First-principles data

r2SCAN+rVV10 predicts that the band of the Ge-H stretch of GeH bonded to three Si (one mode per cell) at the reacting site after the step SiH2Cl2(g) → SiHCl2* + H* (at neighbouring atoms of two dimers in one row (bare Ge and bare Ge)) on clean Si(001)-(2×1) surface (2.4 nm² cell) (remark: not checked against measurements; this method's intensities are noisy on Si and Ge, and weak ones by twofold or more; the product may have lower forms) has an absolute IR intensity A per cell (E-field perpendicular to the surface) of 17 km/mol. rev-vdW-DF2 gives the band of the torsion of OH bonded to Si (one mode per cell) at the reacting site after the step O-SiH3* + H2O → O-SiH2(OH)* + H2 (earlier: SiH3(NiPr2) binds at O-H and loses NiPr2 as HNiPr2) on α-cristobalite SiO2(101) with 4.9 single silanols per nm² (1.6 nm² cell) (remark: not checked against measurements; the product may have lower forms; less sure, as it couples to atoms that were held) an absolute IR intensity A per cell (E-field perpendicular to the surface) of 63 km/mol.